Calculated properties

Within HISS, the (010) surface of Sc2HfNiCu2Al3 [Amm2] (12.0 Å film) is found to have a mean density of states in a window of roughly ±0.2 eV centred on E_F of 0.421 states/eV per atom.

A (001) slab of yttrium gold telluride (Y5AuTe4) [No. 87] (12.1 Å thick layer) was studied in HSE06 (remark: doubtful), where its mean density of states in a window of roughly ±0.2 eV centred on E_F equals 0.405 states/eV per atom.

the Y-Ni-Zn compound YNiZn3 [No. 11] was studied in HISS, where its mean density of states in a window of roughly ±0.2 eV centred on E_F equals 0.474 states/eV per atom.

A (001) film of zirconium manganese germanide (ZrMnGe) (thickness: approx. 14 Å, indexing: ordered cell, substitution: Ta for outermost Zr) was studied in LDA, where its mean density of states in a window of roughly ±0.2 eV centred on E_F equals 0.714 states/eV per atom, its spin polarization around the Fermi energy equals 18.39 % and its maximum site-projected spin moment equals 0.212 μB.

Within HSE06, a (100) slab of Ta-Ga-Al compound TaGa2Al [No. 139] (3.8 Å thick layer) (remark: doubtful) is found to have a mean density of states in a window of roughly ±0.2 eV centred on E_F of 0.738 states/eV per atom.

Within r2SCAN+SOC, a (010) slab of Ti-Mo compound TiMo3 [No. 65] (9.0 Å thick layer) (remark: doubtful) is found to have a mean density of states in a window of roughly ±0.2 eV centred on E_F of 1.077 states/eV per atom.

Within PBEsol, a (0001) slab of Co-Ga-Al compound Co3Ga2Al2 [No. 166] (12.8 Å thick layer) is found to have a mean density of states in a window of roughly ±0.2 eV centred on E_F of 0.733 states/eV per atom.

Ba3Sr4 [I4/mmm] was studied in r²SCAN, where its mean density of states in a window of roughly ±0.2 eV centred on E_F equals 1.372 states/eV per atom.